Simulation summary

Formula  Space group  Method  Result
rhombohedral Ag$_{4}$Mg$_{2}$LaCa  R$\bar{3}$m, no. 166  r2SCAN  bulk modulus B$_{0}$ 55 GPa
monoclinic TeF$_{4}$  C2/c, no. 15  r²SCAN+rVV10  occupation n_5s per Te atom 1.6; barycentre of the filled part of the Te 5s band referenced to the valence band edge E$_{v}$ -7.39 eV; occupation n_5p per Te atom 1.5; barycentre of the filled part of the Te 5p band referenced to the valence band edge E$_{v}$ -4.30 eV; occupation n_2p per F atom 5.6; barycentre of the filled part of the F 2p band referenced to the valence band edge E$_{v}$ -2.85 eV
monoclinic CeLiClF$_{4}$  C2/m, no. 12  r2SCAN  electron effective mass for density of states calculations 37 m₀; conduction band effective density of states N$_{c}$ at 300 K 5.7e+21 cm⁻³; energy distance from the lowest conduction band to the next 0.02 eV; hole effective mass m$_{h}$* 2.2 m₀; m$_{dh}$* 12 m₀; valence-band effective DOS at 300 K 1e+21 cm⁻³
monoclinic Tl$_{2}$Ge$_{2}$Se$_{5}$  C2/c, no. 15  r²SCAN+rVV10 shifted to the HSE06 gap  refractive index at 589 nm in a direction 12° from the a axis 3.12; n$_{b}$(589 nm) 3.14; principal refractive index at 589 nm (axis inclined 29° to c) 3.26
monoclinic C$_{7}$H$_{7}$ClCuN  P2$_{1}$/c, no. 14  r²SCAN+rVV10  occupation n_2p per N atom 3.6; barycentre of the filled part of the N 2p band referenced to the valence band edge E$_{v}$ -5.30 eV; occupation n_1s per H atom 0.7; barycentre of the filled part of the H 1s band referenced to the valence band edge E$_{v}$ -6.37 eV; occupation n_3d per Cu atom 9.5; barycentre of the filled part of the Cu 3d band referenced to the valence band edge E$_{v}$ -1.38 eV
orthorhombic Cs$_{2}$BO$_{3}$H  Pnma, no. 62  r2SCAN  mean atoms-in-molecules (AIM) basin volume for Cs 34.8 Å³; mean atoms-in-molecules (AIM) basin volume for H 1.6 Å³; mean atoms-in-molecules (AIM) basin volume for B 1.9 Å³; mean atoms-in-molecules (AIM) basin volume for O 18.2 Å³
monoclinic KPO$_{3}$NH$_{3}$  P2$_{1}$/c, no. 14  r2SCAN  V$_{zz}$ at the N nucleus -0.35 ×10²¹ V/m²; asymmetry parameter η of the N EFG tensor 0.55; magnitude of C$_{Q}$(N) 0.172 MHz; maximum nitrogen nuclear quadrupole resonance (NQR) frequency 0.153 MHz
Zr3Rh2AuAl3  P-62m  r2SCAN  ε$_{2}$^inter(0.5 eV) 9.9; ε$_{2}$^inter(0.75 eV) 14; ε$_{2}$^inter(1 eV) 38; ε$_{2}$^inter(1.25 eV) 37; ε$_{2}$^inter(1.5 eV) 40; ε$_{2}$^inter(2 eV) 25
monoclinic MgGdB$_{5}$O$_{10}$  P2$_{1}$/c, no. 14  r2SCAN  average volume per atom 9 A^3/atom
Ti4AuSnC2  P-6m2  r2SCAN  first-neighbor distance r(Ti–C) 2.13 angstrom; first-neighbor distance r(Ti–Au) 2.86 angstrom; first-neighbor distance r(Ti–Sn) 2.95 angstrom
triclinic C$_{7}$H$_{7}$NO$_{6}$Sr  P$\bar{1}$, no. 2  r²SCAN+rVV10  first-neighbor distance r(O–H) 0.97 angstrom; first-neighbor distance r(C–H) 1.08 angstrom; first-neighbor distance r(C–O) 1.26 angstrom; first-neighbor distance r(C–N) 1.34 angstrom; distance between nearest carbon atoms 1.39 angstrom; first-neighbor distance r(Sr–O) 2.51 angstrom
orthorhombic Al$_{4}$AuLa  Cmcm, no. 63  r2SCAN  stiffness matrix element C$_{11}$ 165 GPa; stiffness matrix element C$_{12}$ 39.8 GPa; stiffness matrix element C$_{13}$ 64.1 GPa; stiffness matrix element C$_{22}$ 186 GPa; stiffness matrix element C$_{23}$ 42.5 GPa; stiffness matrix element C$_{33}$ 138 GPa